Calculated properties

crystal  space group  theory  result
monoclinic Na4Ru(NO2)6·H2O  C2/c  DFT (r2SCAN)  E_f -0.9 eV atom⁻¹
tetragonal Ti4MnRh  P4/mmm  DFT (r2SCAN)  E_f -0.3 eV atom⁻¹
Pb2SICl  P3m1  r2SCAN+rVV10  theoretical energy band gap 2.0 eV
tetragonal Rb2PuTa2O7  I4/mmm  r2SCAN+U  transport spin polarization Pt -26 %
tetragonal Hf2AgZn  P4mm  DFT (r2SCAN)  average Ag Bader charge -0.76 e; average Zn Bader charge -0.36 e
monoclinic Hf5O2N5  Cm  DFT (r2SCAN)  imaginary dielectric function ε2 (interband only) at 3 eV 1.3; imaginary dielectric function ε2 (interband only) at 5 eV 6.4
monoclinic CaCuMnSe3  P2_1/m  DFT (r2SCAN)  worst-axis ρ0λ 77.1 ×10⁻¹⁶ Ω m²; transport spin polarization Pt 74 %
monoclinic CsInPuSe3  P2_1/m  r2SCAN+rVV10  E_f -1.4 eV atom⁻¹